First-principles data

When an O vacancy near the interface of amorphous SiO2 on amorphous InGaZnO4 (model 2) (5.4 Å into the amorphous SiO2 from interface 1, total charge 0, reaction: Si-Si + H2S → Si-SH + H-Si) is calculated with DFT (r2SCAN) (remark: one path at one site in one model; an end point may not be fully relaxed; more than one step, with one saddle converged; the path dips below its start; not checked against measurements), the forward reaction barrier is 2.03 eV.

We ran r2SCAN-D4//ωB97X-D3(BJ) on the gas-phase dissociation GeMe2Br2 → GeMeBr2 + CH3 (remark: not checked against measurements) and found that its energy required to break the bond at T = 0 K is 3.00 eV.

We ran RPBE on the (307)[010] STGB in C11b MoSi₂ (remark: not checked against measurements; the cut leaves faces that lie above the crystal's plain ones) and found that its ideal work of separation is 3.14 J/m^2.

We ran RPBE//r2SCAN+rVV10 on the etch step (*Si)2(*SiF)Si• + IF5(g) → (*Si)2(*SiF)SiF + IF4(g) (the dangling bond taking F from IF5) on (2×1)-reconstructed Si(100) carrying one F on every dimer atom (1.18 nm² supercell) (remark: not checked against measurements) and found that its adsorption energy of the unreacted molecule (negative = exothermic) is 0.17 eV, its overall reaction energy, separated reactants to separated products is -1.91 eV, its ΔE_rxn (separated reactants → adsorbed products, before desorption) is -1.32 eV and its energy change on desorption of the gaseous product is -0.59 eV.

We ran rev-vdW-DF2 on adsorbed TaCl on Si-terminated TaSi₂(101̄2) and found that its net atoms-in-molecules (AIM) charge of the adsorbate is 0.54 e, its ΔΦ_ads at an area of 1.53 nm² per adsorbate is 0.13 eV and its highest-frequency harmonic mode of the adsorbate is 366 cm^-1.

When the reaction Ru(EtCp)2(g) + 14 O2(g) → Ru(s) + 14 CO2(g) + 9 H2(g) is calculated with rev-vdW-DF2 (remark: this method missed its lab check, putting depositions too far uphill), the electronic energy of reaction is -54.26 eV, the Gibbs free energy of reaction at 200 °C and 1 bar partial pressure of each gas is -59.84 eV, the Gibbs free energy of reaction at 300 °C and 1 bar partial pressure of each gas is -60.74 eV and the Gibbs free energy of reaction at 400 °C and 1 bar partial pressure of each gas is -61.67 eV.

When an isolated pair of neutral Y and Bi atoms (lowest electronic state found, head-on collision, by centre-of-mass energy) is calculated with scalar-relativistic PBE0 (remark: not checked against measurements; lacks spin-orbit coupling, which matters here), the minimum approach distance at an energy of 1 eV is 2.174 Å, the minimum approach distance at an energy of 3 eV is 2.072 Å, the minimum approach distance at an energy of 10 eV is 1.865 Å, the minimum approach distance at an energy of 30 eV is 1.599 Å and the minimum approach distance at an energy of 100 eV is 1.276 Å.

When Zr in place of one Ni atom 4.0 Å below the Ni/Si-terminated NiSi(111) surface (axes b < a < c) is calculated with rev-vdW-DF2 (remark: metastable, as a structure with a displaced host atom lies lower), the Zr height above the topmost atoms of the clean surface is -3.66 Å, the Zr offset from the lattice site is 0.46 Å, the distance from the zirconium atom to its nearest silicon neighbor is 2.53 Å, the distance from the zirconium atom to its nearest nickel neighbor is 2.66 Å, the QTAIM charge of Zr is 1.20 e and the maximum host-atom displacement is 0.48 Å.

We ran RPBE ΔSCF on r2SCAN+rVV10 geometries on a C atom (bonded to 2 H, C and S) of intact adsorbed EtSH on clean NiAl(110) (at a coverage of 1.08/nm²) (remark: not checked against measurements) and found that its core-level C 1s binding-energy shift (relative to C bonded to 2 H, C and S in gaseous EtSH, after adding the adsorbate-free surface's work function) is -1.53 eV.

When tetragonal BiLi [No. 123] ((001) single crystal, transport along [100], fully diffuse surface scattering (p = 0)) is calculated with r2SCAN + a Boltzmann size-effect model (remark: not checked against measurements; its bulk resistivity comes from a calculation that missed its lab check), the ρ_film (5 nm, 295 K) is 11.9 μΩ cm, the ρ_film (10 nm, 295 K) is 10.9 μΩ cm and the ρ_film (20 nm, 295 K) is 10.4 μΩ cm.

We ran HSE06 on r2SCAN geometries on an O atom (bonded to 2 In and 2 Zn; 3.14 Å from the defect) at interstitial H (charge -1; as H on metal; nearest metals Zn at 1.6 Å, Zn at 1.9 Å, In at 2.7 Å, Zn at 2.9 Å and Zn at 2.9 Å) in In-Zn-O in the amorphous phase (In:Zn at. ratio 1:3) (remark: such values missed their lab check; a learned potential made the glass; usually not the lowest form at this charge; includes a lasting rearrangement of the glass) and found that its oxygen-17 quadrupolar coupling C_Q is 4.50 MHz.

We ran a mean-field microkinetic model on RPBE//rev-vdW-DF2 (worse than guessing on published processes) on thermally driven rhodium ALD on (111)-oriented Rh with (η5-C5H4Et)Rh(1,5-cod) in the first half-cycle and O₃ in the second (doses: 10 Pa for 2 s then 100 Pa for 10 s, with 5 s purges, cod: 1,5-cyclooctadiene) (remark: this model missed its lab check; the model has no sink for the precursor's carbon, so any that stays limits growth; no growth of Rh, with solid RhO2 favoured; that may be false, as this functional puts deposition too far uphill) and found that its net Rh growth per cycle at 100 °C is 0.00 atoms/nm², its net Rh growth per cycle at 200 °C is 0.00 atoms/nm² and its net Rh growth per cycle at 300 °C is 0.00 atoms/nm².

When an O atom (bonded to 1 In and 3 Zn; 3.07 Å from the defect) at an O vacancy holding one H (charge -1; as H on metal; the missing O was bonded to 2 In, 1 Ga and 1 Zn; nearest metals In at 2.1 Å, Zn at 2.1 Å, Ga at 2.1 Å, In at 2.2 Å and Zn at 3.3 Å) in a-In–Ga–Zn–O with cation ratio In:Ga:Zn = 2:1:3 is calculated with DFT (r2SCAN) (remark: such values missed their lab check; a learned potential made the glass; metals trap two of the electrons, and in HSE06 such forms are almost never as stable as charge +1; includes a lasting rearrangement of the glass), the oxygen-17 quadrupolar coupling C_Q is 1.75 MHz and the EFG asymmetry parameter η is 0.67.

We ran HSE06-D3//r2SCAN+rVV10 on HF adsorption on clean Ia-3 In₂O₃(111) (0.56 intact molecules per nm²) (remark: not checked against measurements; at best metastable, as a reacted form is lower in r2SCAN+rVV10) and found that its adsorption energy E_ads (negative = exothermic) is -0.23 eV.

We ran hybrid DFT (HSE06) on Ga_Si in quartz (silica) [No. 154] (charge +1, spin 1, about C1 symmetry, nucleus: O with 2 Si at 1.60 to 1.64 Å, 2.48 Å from the atom with the most spin) (remark: HSE06, which gave the structure, may spread the hole too far) and found that its local p-channel spin population (PAW-sphere projection) is 0.100 electrons.

When one triplet O2 molecule in hydrogenated amorphous carbon (a-C:H, 36 at.% H, C₉₆H₅₄ cell) (static geometry at the minimum-energy site of one simulation cell, centre 2.17 Å from the closest atom of the guest-free glass, closest contact O···H = 2.18 Å) is calculated with r2SCAN+rVV10 (remark: the glass is a bond-switching model; the search can miss sites where the gas takes an electron or reacts), the maximum guest harmonic frequency in the frozen-host approximation is 1440 cm^-1, the harmonic wavenumber ν̃ of the 2nd highest guest mode in a rigid glass matrix is 220 cm^-1, the 3rd highest harmonic frequency of the guest (host atoms fixed) is 180 cm^-1, the harmonic vibrational frequency of the guest's 4th highest mode with the glass atoms frozen is 160 cm^-1, the harmonic vibrational frequency of the guest's 5th highest mode with the glass atoms frozen is 140 cm^-1 and the harmonic vibrational frequency of the guest's 6th highest mode with the glass atoms frozen is 50 cm^-1.